DFT results

PaCl4F (I4/m) | r2SCAN+rVV10 shifted to the HSE06 gap | optical absorption edge at 1 μm⁻¹ (direct transitions only): 4.14 eV | calculated onset energy in excess of the band gap Eg: 0.17 eV | optical absorption edge at 10 μm⁻¹ (direct transitions only): 4.36 eV | direct-transition absorption coefficient α(589 nm): 0.00 per μm | limiting efficiency of a 0.5-micrometre-thick solar cell based on the direct absorption spectrum: 0.0 %
tetragonal KBa2AcF8 (I-4m2) | r2SCAN shifted to the HSE06 gap | optical absorption edge at 1 μm⁻¹ (direct transitions only): 8.89 eV | calculated onset energy in excess of the band gap Eg: 0.16 eV | optical absorption edge at 10 μm⁻¹ (direct transitions only): 9.53 eV | direct-transition absorption coefficient α(589 nm): 0.00 per μm | limiting efficiency of a 0.5-micrometre-thick solar cell based on the direct absorption spectrum: 0.0 %
rhombohedral SrCd3Cl8 (R-3m) | r2SCAN+rVV10 shifted to the HSE06 gap | optical absorption edge at 1 μm⁻¹ (direct transitions only): 5.00 eV | calculated onset energy in excess of the band gap Eg: 0.18 eV | optical absorption edge at 10 μm⁻¹ (direct transitions only): 5.85 eV | direct-transition absorption coefficient α(589 nm): 0.00 per μm | limiting efficiency of a 0.5-micrometre-thick solar cell based on the direct absorption spectrum: 0.0 %
LiMgSbO4 (Imma) | r2SCAN shifted to the HSE06 gap | optical absorption edge at 1 μm⁻¹ (direct transitions only): 4.67 eV | calculated onset energy in excess of the band gap Eg: 0.23 eV | optical absorption edge at 10 μm⁻¹ (direct transitions only): 5.64 eV | direct-transition absorption coefficient α(589 nm): 0.00 per μm | limiting efficiency of a 0.5-micrometre-thick solar cell based on the direct absorption spectrum: 0.0 %
tetragonal SrCuF4 (I4/mcm) | r2SCAN shifted to the HSE06 gap | optical absorption edge at 1 μm⁻¹ (direct transitions only): 5.64 eV | calculated onset energy in excess of the band gap Eg: 0.08 eV | optical absorption edge at 10 μm⁻¹ (direct transitions only): 5.72 eV | direct-transition absorption coefficient α(589 nm): 0.00 per μm | limiting efficiency of a 0.5-micrometre-thick solar cell based on the direct absorption spectrum: 0.0 %
tetragonal Cs2KHfOF5 (I4mm) | r2SCAN shifted to the HSE06 gap | optical absorption edge at 1 μm⁻¹ (direct transitions only): 6.80 eV | calculated onset energy in excess of the band gap Eg: 0.42 eV | optical absorption edge at 10 μm⁻¹ (direct transitions only): 7.79 eV | direct-transition absorption coefficient α(589 nm): 0.00 per μm | limiting efficiency of a 0.5-micrometre-thick solar cell based on the direct absorption spectrum: 0.0 %
monoclinic Co2Te3O8 (C2/c) | r2SCAN+U shifted to the HSE06 gap | optical absorption edge at 1 μm⁻¹ (direct transitions only): 4.19 eV | calculated onset energy in excess of the band gap Eg: 0.15 eV | optical absorption edge at 10 μm⁻¹ (direct transitions only): 4.66 eV | direct-transition absorption coefficient α(589 nm): 0.00 per μm | limiting efficiency of a 0.5-micrometre-thick solar cell based on the direct absorption spectrum: 0.0 %
rhombohedral K4Pm3AcO8 (R-3m) | r2SCAN shifted to the HSE06 gap (remark: 4f levels left out) | optical absorption edge at 1 μm⁻¹ (direct transitions only): 4.99 eV | calculated onset energy in excess of the band gap Eg: 0.07 eV | optical absorption edge at 10 μm⁻¹ (direct transitions only): 5.53 eV | direct-transition absorption coefficient α(589 nm): 0.00 per μm | limiting efficiency of a 0.5-micrometre-thick solar cell based on the direct absorption spectrum: 0.0 %